{"compound": "zirconium titanate (ZrTiO4)", "space_group": "C2/m", "system": "(110) face, 7.3 Å film", "method": "PBEsol", "average nearest-neighbor distance [Å]": 1.888, "slab thickness d between the centres of the outermost atoms [Å]": 5.994, "smallest interatomic separation [Å]": 1.788}
{"compound": "Sc2Ni2SnTe", "space_group": "R3m", "system": "(11-20) face, 6.4 Å film", "method": "LDA", "E_vac − EF [eV]": 4.06}
{"compound": "Al2SbAs", "space_group": "P-4m2", "method": "PBEsol", "highest zone-center phonon frequency of the computed cell [cm-1]": 366.0, "E_mix (ref. AlSb and AlAs, both F-43m) [meV/atom]": 33.42}
{"compound": "Cs2KRbS6", "space_group": "Cm", "system": "(010) face, 15.3 Å film", "method": "r2SCAN", "calculated band gap [eV]": 1.74}
{"compound": "Al4HfZrC5", "space_group": "R3m", "system": "Zn_Al center (site 1 of 4), 1 in 12", "method": "PBEsol", "DOS within ~0.4 eV of EF [states/eV per atom]": 0.201}
{"compound": "Ti2CoPtSi2", "space_group": "P21/m", "system": "(010) face, 3.7 Å film", "method": "MACE-MPA-0 (machine-learned potential)", "surface energy σ [J m-2]": 2.19}
{"compound": "CoAg", "space_group": "P-6m2", "system": "(11-20) face, 8.1 Å film", "method": "PBE", "E_vac − EF [eV]": 4.18}
{"compound": "Mg3Zn2O5", "system": "film with its surfaces parallel to the (100) planes, about 13 Å thick ({211} on the underlying cubic axes)", "method": "r2SCAN", "remark": "doubtful", "E_vac − EF [eV]": 5.06}
{"compound": "TiTaRe2", "space_group": "Fm-3m", "system": "(110) surface, 6.7 Å film", "method": "PET-MAD-S 1.6 (machine-learned potential)", "surface energy σ [J m-2]": 3.37}
{"compound": "ZrPtSi2", "space_group": "Pmc21", "system": "(010) face, 6.9 Å film", "method": "r2SCAN", "remark": "doubtful: it includes the strain energy of another functional's geometry", "surface energy σ [J m-2]": 2.43}
{"compound": "hafnium(III) nitride (HfN)", "space_group": "P63/mmc", "system": "(10-10) face, 13.6 Å film", "method": "LDA (VWN)", "DOS within ~0.2 eV of EF [states/eV per atom]": 0.342}
{"compound": "In4AlP3As2", "space_group": "R3m", "system": "(11-20) face, 6.2 Å film", "method": "r2SCAN+rVV10", "remark": "doubtful: it includes the strain energy of another functional's geometry", "surface energy σ [J m-2]": 0.82}
{"compound": "In4GaAs4Sb", "space_group": "R3m", "method": "PET-OMAD-S (machine-learned potential)", "elastic constant C44 [GPa]": 22.48, "isotropic Poisson ratio (VRH)": 0.287, "empirically predicted hardness HV [GPa]": 3.936, "longitudinal acoustic velocity (polycrystalline average) [km s⁻¹]": 3.958, "S-wave velocity of the polycrystalline material [km s⁻¹]": 2.162, "θD from elastic constants [K]": 235.6}
{"compound": "Hf2Zr2NbN5", "space_group": "R3m", "system": "Ti substituting for Zr (site 2 of 2), 16.7% Ti", "method": "PBE", "a-axis length [Å]": 3.202, "unit cell dimension c [Å]": 39.08, "mean dopant-site bond length (CN = 6) [Å]": 2.241, "ΔV_atom/V_atom [%]": -1.255}
{"compound": "cobalt monoaluminide (CoAl)", "space_group": "P-6m2", "system": "(11-20) face, 4.1 Å film", "method": "PBEsol", "surface energy σ [J m-2]": 2.32}
{"compound": "MoCo2B4", "system": "film with its surfaces parallel to the (001) planes, about 12 Å thick, with Fe for the outermost Co", "method": "PBEsol", "E_vac − EF [eV]": 4.71}